PdTi₂O₆ (P4₂/mnm), ISPIN = 1
functional: r²SCAN
cell volume per atom: 10.5 Å^3/atom